Computed values

Q: What does r²SCAN+rVV10 give for the band of the skeletal bend at Mo bonded to three N and O (mixed with the Mo-N stretch of N bonded to C and Mo; skeletal bend at C bonded to three C and N; the higher in wavenumber of 2 such; one mode per cell) at the reacting site after the step O-H* + Mo(NtBu)2(NMe2)2 → O-Mo(NtBu)2(NMe2)* + HNMe2 on hydroxylated (101) face of α-cristobalite SiO2 with 4.9 OH nm⁻² present as single silanols (1.6 nm² supercell) (remark: such values missed their lab check in r2SCAN+rVV10; the product may have lower forms)?
A: The vibrational frequency in the harmonic approximation is 641 cm-1 and the harmonic band position after H → D exchange is 604 cm-1.